Computed values

1. TaNbCo6 in P4/mmm, at 12 GPa: DFT-PBE density of states within about 0.2 eV of the Fermi level 0.916 states/eV per atom
2. NbO$_{4}$Ti in I$\bar{4}$m2, no. 119, biaxially strained by -0.8% in the (001) plane: DFT-PBE strain normal to the (001) plane 1.266 %
3. Co5Cu in P-62m, +3.6% uniaxial strain along [1-100]: DFT-r2SCAN magnetic moment 1.47 μB per atom
4. Ba$_{2}$O$_{6}$TiZr in P4/mmm, no. 123, (001)-plane biaxial strain: +2.4%, cell clamped out of plane: DFT-HSE06 computed smallest direct gap 3.723 eV